## monoclinic zirconium(IV) oxide (space group #14), substitutional lanthanum on the zirconium site neighboring substitutional germanium on the zirconium site, charge 0, spin 1/2, about C1 symmetry, nucleus: Zr with 7 O at 2.02 to 2.37 Å, 2.13 Å from the atom with the most spin
PBEsol on HSE06 geometries results
remark: a lower, rearranged state exists; the isotropic part lacks core polarization
axial ⁹¹Zr hyperfine coupling b (A∥ = a + 2b): -0.63 MHz

## ordered Hf0.5Zr0.5O2 (space group #7), substitutional lanthanum on the zirconium site neighboring substitutional lanthanum on the zirconium site, polar orthorhombic phase, Hf and Zr in alternate (001) planes, charge -1, spin 1/2, about C1 symmetry, nucleus: Zr with 7 O at 2.02 to 2.28 Å, 2.12 Å from the atom with the most spin
HSE results
remark: this charge is never the stable one; the isotropic part lacks core polarization
axial ⁹¹Zr hyperfine coupling b (A∥ = a + 2b): -0.70 MHz